Computed values

compound & symmetry & system & theory & remark & ⟨τ$_{ph}$-def⁻¹⟩ at 2 THz (mass difference only) [ns⁻¹] & ⟨τ$_{ph}$-def⁻¹⟩ at 3 THz (mass difference only) [ns⁻¹] & ⟨τ$_{ph}$-def⁻¹⟩ at 4 THz (mass difference only) [ns⁻¹] & ⟨τ$_{ph}$-def⁻¹⟩ at 6 THz (mass difference only) [ns⁻¹] & ⟨τ$_{ph}$-def⁻¹⟩ at 8 THz (mass difference only) [ns⁻¹] & ⟨τ$_{ph}$-def⁻¹⟩ at 12 THz (mass difference only) [ns⁻¹] \\
\hline
3C-SiC & F-43m & Mn on C's site, charge +1, 2 unpaired electrons, Mn relaxed off the site, like an interstitial beside a vacancy, no free-carrier scattering, 1e20 defects/cm³ & r²SCAN + T-matrix and Boltzmann transport & this method missed its lab check on dopants that give free carriers; leaves out scattering by the defect's spin or reorientation & 0.17 & 1.0 & 4.4 & 56 & 120 & 45 \\